Calculated properties

* O$_{3}$ on fully dehydroxylated α-quartz SiO$_{2}$(0001), closed by siloxane bridges, 0.70 intact molecules per nm²: HSE06-D3//r²SCAN+rVV10 (remark: not checked against measurements) adsorption energy, negative when adsorption is favourable -0.17 eV